Calculated properties

Q: What does HSE06@PBE give for the (11-20) surface of Li3Sb (space group P63/mmc) (9.1 Å film)?
A: The theoretical E_gap is 1.2 eV.
Experiment gives Li3Sb (hexagonal, P63/mmc) a band gap of 1.0 eV (n-type photocathode).